First-principles data

r2SCAN+D3(BJ) predicts that NbZr2Te6 (C2/m) has a density of states within about 0.2 eV of the Fermi level of 0.481 states/eV per atom.